DFT results

F at the Σ11 (113)[1-10] symmetric tilt grain boundary in fcc Au, most stable interstitial site, one solute atom per 0.71 nm² by r2SCAN (remark: this method missed its lab check) → impurity segregation energy with respect to the substitutional position in bulk Au (negative = attractive) 0.47 eV